1. dangling bond on Si back-bonded to one Ge, one O and one Si near the interface between SiO2 and Si0.5Ge0.5(001) strained to the Si lattice, 0.7 Å into the Si0.5Ge0.5 from interface 2, total charge +1, reaction: among the atoms of Si-H + H in a bond of the channel, a step that breaks Si-H and Si-H and forms Si-Si and H-H: HSE06 (remark: one path at one site in one model; a more direct path may be much lower; the H2 is bound to the site; this method missed its lab check) energy of the transition state relative to the neutral dangling bond alone, H2 in the gas and a hole at the valence edge of Si0.5Ge0.5 1.11 eV